Computed values

HSE06 ΔSCF on r2SCAN+rVV10 geometries gives a Si atom (in Cl2HOSi; bonded to O and 2 Cl, and to O of the surface) of the adsorbed product of the step O-SiCl3* + H2O → O-SiCl2(OH)* + HCl (earlier: SiCl4 binds at O-H and loses Cl as HCl) on (101)-oriented α-cristobalite SiO₂ with a single-silanol surface concentration of 4.9 × 10¹⁴ cm⁻² (coverage 0.61 per nm²) (remark: its lab check passed, but had no case like this; the product may have lower forms) a core-level Si 2p3/2 binding energy (from the vacuum level of the adsorbate-free surface, calibrated to one measured line) of 109.16 eV and a core-level Si 2p3/2 binding-energy shift (relative to the substrate's own line) of 0.47 eV.
PBEsol ΔSCF on r2SCAN+rVV10 geometries gives a surface Si atom (bonded to H and 2 Si, and to C of the adsorbate; 1.6 Å below the adsorbate-free surface's top heavy atom) beside reacted acetylacetone (enol) (inserted into a surface Si-Si bond) on (2×1)-reconstructed Si(100) surface with one Si–NH₂ and one Si–H per dimer, all Si–NH₂ on the same side of the row (coverage 0.85 per nm²) (remark: other products may be lower) a core-level Si 2p3/2 binding energy (from the vacuum level of the adsorbate-free surface, calibrated to one measured line) of 103.85 eV and a core-level Si 2p3/2 binding-energy shift (relative to the substrate's own line) of 0.46 eV.